DFT results

With optB88-vdW//rev-vdW-DF2, we obtain for the surface reaction MoCl₅_ad → MoCl₄_ad + Cl_ad on Si-terminated MoSi₂(112) (tetragonal phase) in the presence of 5.6 coadsorbed I per nm² (supercell area of 1.24 nm²) (remark: the same calculation in rev-vdW-DF2 missed its lab check on clean surfaces' barriers; the surface itself rearranges; the layer rearranges into a higher form than its reference, and a lower one may exist; the search may have missed a lower arrangement of the layer; any barrier to entering the layer is left out) an E_TS − E(gas-phase reactant) of -1.01 eV.

Calculations on Ir(CH₂CHCH₂)₃* dissociation to Ir(CH₂CHCH₂)₂(CH₂CHCH)* + H* on O/Ir(111) with 7.4 O atoms/nm² (supercell area of 1.61 nm²) with RPBE//rev-vdW-DF2 (remark: the barrier may be too low, as DFT didn't follow the whole path; any barrier to entering the layer is left out) yield an E_TS − E(gas-phase reactant) of 1.30 eV.

With RPBE//rev-vdW-DF2, we obtain for the NiSi(010) surface step SiCl₃I(ad) → SiCl₂I(ad) + Cl(ad) (Ni/Si-terminated, cell edges b < a < c) (remark: only an estimate, as no saddle converged) an E_TS − E(gas-phase reactant) of 0.56 eV.

With rev-vdW-DF2, we obtain for CH₃CH₂I* dissociation to C₂H₅* + I* on O/Ru(0001) with 9.8 O atoms/nm² (supercell area of 1.02 nm²) (remark: this method missed its lab check on clean surfaces' barriers; a structure isn't fully relaxed; any barrier to entering the layer is left out) an E_TS − E(gas-phase reactant) of -0.53 eV.

Calculations on Ru(CO)₅* dissociation to Ru(CO)₄* and CO* on the Al-terminated RuAl(100) surface at a precoverage of 16.1 H nm⁻² (supercell area of 1.61 nm²) with r2SCAN+rVV10//rev-vdW-DF2 (remark: the same calculation in rev-vdW-DF2 missed its lab check on clean surfaces' barriers; any barrier to entering the layer is left out) yield an E_TS − E(gas-phase reactant) of -1.97 eV.

Calculations on the reaction Ti(N(CH3)2)4* → Ti(CH3NCH2)(N(CH3)2)3* + H* on Si-terminated C54-TiSi2(111) precovered with 3.9 N(CH3)2 per nm² (supercell area of 1.82 nm²) with RPBE//rev-vdW-DF2 (remark: the search may have missed a lower arrangement of the layer) yield an E_TS − E(gas-phase reactant) of 2.16 eV.

Calculations on the dissociation step *(CH₃)₂NNH₂ → *N(CH₃)₂ + *NH₂ on F/Mo(110) with 10.7 F atoms per nm² already on the surface (supercell area of 1.12 nm²) with optB88-vdW//rev-vdW-DF2 (remark: the same calculation in rev-vdW-DF2 missed its lab check on clean surfaces' barriers; the layer has a lower arrangement that the search missed; the layer rearranges into a higher form than its reference, and a lower one may exist; any barrier to entering the layer is left out) yield an E_TS − E(gas-phase reactant) of -1.57 eV.

With RPBE//rev-vdW-DF2, we obtain for the reaction TiCpCl3* → TiCl3* + (Cp)* on Al-terminated Al3Ti(110) precovered with 17.1 H per nm² (supercell area of 1.4 nm²) (remark: the layer rearranges into a higher form than its reference, and a lower one may exist; the search may have missed a lower arrangement of the layer; the path may rise further; any barrier to entering the layer is left out; only an estimate, as no saddle converged) an E_TS − E(gas-phase reactant) of 1.78 eV.

Calculations on the reaction Ni(dmap)2* → Ni(dmap)* + dmap* on Al-terminated NiAl(100) (dmap: 1-dimethylamino-2-propoxide) with r2SCAN+rVV10//rev-vdW-DF2 (remark: the same calculation in rev-vdW-DF2 missed its lab check) yield an E_TS − E(gas-phase reactant) of -5.66 eV.

Calculations on the reaction Rh(cod)(Cp)* → Rh(cyclo[CCHCHCHCH])(cod)* + H* on Rh(211) precovered with 7.3 CO per nm² (1.78 nm² cell, cod: 1,5-cyclooctadiene) with optB88-vdW//rev-vdW-DF2 (remark: the same calculation in rev-vdW-DF2 missed its lab check on clean surfaces' barriers) yield an E_TS − E(gas-phase reactant) of -0.74 eV and a coverage-induced shift of the transition-state energy from its clean-surface value, both relative to the gas phase of 1.71 eV.

With RPBE//rev-vdW-DF2, we obtain for the reaction SiHCl3* → SiHCl2* + Cl* on Ni-terminated δ-Ni2Si(100) (axes b < a < c) precovered with 5.7 Cl per nm² (1.05 nm² cell) (remark: the barrier may be too high, as the path starts above the reactants' lowest state) an E_TS − E(gas-phase reactant) of 1.43 eV and a coverage-induced shift of the transition-state energy from its clean-surface value, both relative to the gas phase of 1.75 eV.

Calculations on H atom transfer from adsorbed CH₃CH₂CH₃ to the Si-terminated Mo₅Si₃(110) surface, leaving CH₃CH₂CH₂* with RPBE//rev-vdW-DF2 yield an E_TS − E(gas-phase reactant) of 1.57 eV.

With rev-vdW-DF2, we obtain for Si₂Cl₆(ads) → SiCl₂SiCl₃(ads) + Cl(ads) on Si-terminated Mo₃Si(110), CO-precovered at 3.0 nm⁻² (supercell area of 1.35 nm²) (remark: this method missed its lab check on clean surfaces' barriers; any barrier to entering the layer is left out; DFT didn't follow the whole path) an E_TS − E(gas-phase reactant) of -0.61 eV.

Calculations on the reaction AlCl₃* → AlCl₂* + Cl* on Al/Co-terminated CoAl(110) precovered with 6.6 Cl per nm² (supercell area of 0.91 nm²) with RPBE//rev-vdW-DF2 (remark: the saddle has no imaginary mode on a rigid slab; the layer rearranges into a higher form than its reference, and a lower one may exist; any barrier to entering the layer is left out) yield an E_TS − E(gas-phase reactant) of 1.26 eV.

Calculations on the reaction AlI3* → AlI2* + I* on Al-terminated θ-CuAl2(001) precovered with 2.2 dmap per nm² (1.83 nm² cell, dmap: 1-dimethylamino-2-propoxide) with RPBE//rev-vdW-DF2 (remark: the surface itself rearranges; any barrier to entering the layer is left out) yield an E_TS − E(gas-phase reactant) of -0.08 eV.

With optB88-vdW//rev-vdW-DF2, we obtain for the surface reaction SiH₄* → SiH₃* + H* over PtSi(011), Si-terminated, axes b < a < c, with a preadsorbed Pt density of 17.7 per nm² (supercell area of 1.58 nm²) (remark: the same calculation in rev-vdW-DF2 missed its lab check on clean surfaces' barriers; the saddle has no imaginary mode on a rigid slab) an E_TS − E(gas-phase reactant) of -0.20 eV.